Compound & Symmetry & Theory & Remark & Result \\
\hline
TaCo$_2$B$_4$ & Immm, orthorhombic & DFT-r2SCAN & - & root mean square displacement (RMSD) of B along the crystallographic a axis at 298 K 0.058 angstrom; rms vibrational amplitude of B in the b direction at 298 K 0.064 angstrom; rms thermal displacement of B atoms parallel to c at 298 K 0.059 angstrom \\
BiGeTe$_3$ & P$\bar{3}$1m, trigonal & r2SCAN+rVV10 & without LO-TO splitting & highest optical phonon frequency at Γ 289 cm⁻¹ \\
MgAu$_2$(SO$_4$)$_4$ & Fdd2, orthorhombic & DFT-r2SCAN & signs depend on the cell's orientation & piezo constant e15 0.06 C/m²; piezo constant e24 -0.04 C/m²; piezo constant e31 -0.07 C/m²; piezo constant e32 -0.04 C/m²; piezo constant e33 0.13 C/m² \\
Li5BiO5 & C2/m & DFT-r2SCAN & - & static dielectric constant ε$_0$ 17.5 \\